Simulation summary

Compound; Space group; Functional; Result
UBi2Na3Te6; C2/m, monoclinic; r2SCAN+rVV10; "distance to the convex hull 8 meV atom⁻¹; atomisation energy per atom 3.27 eV/atom; crystal density 6.33 g/cm^3; formation energy with SOC -0.757 eV/atom"
TlNiS; P21/c; r2SCAN+rVV10; "total solar absorptance of an opaque surface 54 %; visible light transmittance of a 10 nm film 29 %; hyperbolic spectral bandwidth Δ(ħω) 0.00 eV; mean imaginary dielectric constant ε₂ due to interband transitions at wavelengths of 800 to 2500 nm 22"
K2Pb(CO3)2; R-3m; r2SCAN; "mh* (ab plane) 1.8 m₀; effective mass of holes in the c direction 38 m₀"
InHg2CsBr4; P1, triclinic; r2SCAN+rVV10; "hole mass 10° off the bc-plane normal 0.84 m₀; hole effective mass at 14° from the normal to the ab plane 3.0 m₀; mh* (12° from b) 12 m₀"